Calculated properties

rhombohedral CsTbS₂ (No. 166), at 300 K by r²SCAN+rVV10 → lattice thermal conductivity 4.0 W/(m K), isotopically pure lattice thermal conductivity 4.0 W/(m K), lattice thermal conductivity in 100 nm grains 2.8 W/(m K), lattice thermal diffusivity 2.9 mm²/s, isochoric heat capacity 1.36 MJ/(m³ K), heat capacity weighted anharmonic linewidth percent of frequency 1.7
rhombohedral ScIn(BO₃)₂ (No. 148) by r²SCAN → electronic permittivity 3.54, ionic permittivity 7.21, refractive index 1.88, birefringence 0.096, reflectance below the gap 0.094, electronic polarisability 11.2 Å³ per formula unit